Simulation summary

Q: What does GGA-PBEsol give for Ti4GaC2S (space group P-6m2, hexagonal)?
A: The bulk modulus is 167 GPa.

Q: What does GGA-PBEsol give for HfCoIn5 (space group P4/mmm, tetragonal)?
A: The bulk modulus is 93 GPa.

Q: What does GGA-PBEsol give for BeMn2Se2Te (space group P3m1, trigonal) (remark: not the ground state)?
A: The bulk modulus is 52 GPa.

Q: What does MACE-MPA-0 (machine-learned potential) give for Ni2PtMn (space group Pmmm)?
A: The bulk modulus is 181 GPa.

Task: estimate the BLYP result for Ca3SbBrCl2 (space group P4/mmm).
Answer: bulk modulus 30 GPa

Task: estimate the BEEF-vdW result for BiSb (space group R3m).
Answer: bulk modulus 26 GPa

Task: estimate the GGA-PBEsol result for Cr6AlSi (space group P4/mmm, tetragonal) (remark: doubtful).
Answer: bulk modulus 179 GPa

Q: What does MACE-MPA-0 (machine-learned potential) give for IrNiZn6 (space group Pmm2, orthorhombic)?
A: The bulk modulus is 119 GPa.

Q: What does Stillinger-Weber (force field) give for HgCd7S6Se2 (space group P3m1)?
A: The bulk modulus is 60 GPa.

Q: What does r²SCAN give for ScRuCuSn (space group F-43m, cubic) (lattice fixed to that of ScCoCuSn)?
A: The bulk modulus is 193 GPa.

Q: What does MACE-MPA-0 (machine-learned potential) give for TaNbO5 (space group P4/nmm)?
A: The bulk modulus is 94 GPa.

Task: estimate the rev-vdW-DF2 result for AuHO (space group P-1, triclinic).
Answer: bulk modulus 49 GPa

Task: estimate the r²SCAN result for MgLi2GeS4 (space group I-42m, tetragonal) (lattice fixed to that of MgLi2SnS4).
Answer: bulk modulus 33 GPa

Q: What does r2SCAN+rVV10 give for MgSn2I6 (space group C2/m, monoclinic)?
A: The bulk modulus is 15 GPa.

Q: What does SevenNet-0 (machine-learned potential) give for Nb6W5Ni (space group Immm, orthorhombic)?
A: The bulk modulus is 240 GPa.

Task: estimate the GGA-PBEsol result for Re5Ga (space group Cmmm, orthorhombic).
Answer: bulk modulus 322 GPa